In4Ga2Sb3As3 [P3m1, trigonal] by r2SCAN (remark: metallic, and in good metals electrons carry most of the heat; the lattice part leaves out scattering by electrons, so may be too high) → frequency of the lowest Γ-point optical mode (negative values denote imaginary frequencies) 26.03 cm-1, average lattice thermal conductivity at 300 K 9.957 W/m·K, lattice thermal conductivity perpendicular to the c axis at 300 K 10.59 W/m·K, mean phonon thermal conductivity κph at 300 K, excluding phonon-isotope scattering 10.02 W/m·K
zirconium titanium lead arsenide Zr2Ti2PbAs [I4mm, tetragonal] by r2SCAN (remark: without LO-TO splitting) → ω_max(Γ) 312 cm-1